Calculated properties

In2CS in P-4m2 | DFT-HSE06 | calculated smallest direct gap: 1.169 eV | hole mass (harmonic mean over directions): 0.243 m_e
C2H8N4O3 in P21/c | r²SCAN+D3(BJ) | lowest optical phonon at the zone centre (negative if imaginary): 51.09 cm⁻¹
ordered Sn0.25Ge0.75Te in R-3m | DFT-HSE06 | calculated smallest direct gap: 0.251 eV
ordered ZrSe0.75Te1.25, nanosheet | r²SCAN+rVV10 | ionization potential: 4.99 eV
CmPt2 in Fd-3m, -1% [111] uniaxial strain | DFT-r2SCAN | density of states within about 0.2 eV of the Fermi level: 0.388 states/eV per atom | spin polarisation near the Fermi level: 21.65 % | largest spin moment on one atom: 6.585 μB
NaBaHgBi in F-43m, +1.5% biaxial strain in the (111) plane, other dimensions held | DFT-HSE06 | calculated band gap: 1.05 eV
rhodium manganese arsenide Rh3MnAs4 in Pm | DFT-r2SCAN | formation energy: -0.48 eV/atom
NbW6Al intermetallic in R-3m | r²SCAN+SOC | volume: 16.0 Å³/atom
In2Ga2SbTe3 in Imm2 | PET-OMat-S (machine-learned potential) | volume: 28.2 Å³/atom
Al5GaSb5As in P1 | RS-DDH+SOC | calculated smallest direct gap: 1.340 eV
GaAl4BAs6 in P3m1 | GFN1-xTB (tight binding) | elastic constant C44: 25.36 GPa | Poisson's ratio (Hill average): 0.323 | Vickers hardness (empirical estimate): 4.531 GPa | longitudinal speed of sound in a polycrystal: 5.176 km/s | transverse speed of sound in a polycrystal: 2.647 km/s | elastic Debye temperature: 322.0 K
cesium strontium hydride CsSrH3 in Pm-3m, +1% [001] uniaxial strain | HSE06@PBE | calculated band gap: 3.79 eV